PBEsol ΔSCF on r2SCAN geometries predicts that F on S's site next to O on S's site in 2H-MoS2 in P63/mmc (2H polytype, at the measured lattice, charge -1, atom: Mo with 1 O at 2.06 Å, 1 F at 2.14 Å and 4 S at 2.38 to 2.41 Å, 2.1 Å from the defect) (remark: such values missed their lab check, which had only other elements; less sure, as charge may have moved towards the hole) has a core-level Mo 3d binding-energy shift (relative to the perfect crystal) of -0.15 eV.

PBEsol ΔSCF on HSE06+D3(BJ) geometries gives a Mo atom (bonded to 5 S at 2.35 to 2.39 Å; 4.1 Å from the defect's centre; 3.0 Å into the monolayer MoS2 from the other interface) at an S vacancy with added 2 F (charge -1; spin moment 1 μB; 0.7 Å into the monolayer MoS2 from the interface) in a stack of a-SiO₂/1L-MoS₂ heterostructure (remark: atoms' shifts narrowly missed their lab check; one small model of the interface; the mean of any spin-split line; includes a wider rearrangement of the stack; atoms move off their sites) a core-level Mo 3d binding-energy shift (relative to the same atom without the defect) of -0.71 eV.